First-principles data

compound; theory; energy change from the start [eV]
Si with 2 Si atom(s) removed and 1 As atom(s) added (configuration 804703); PBEsol; -0.16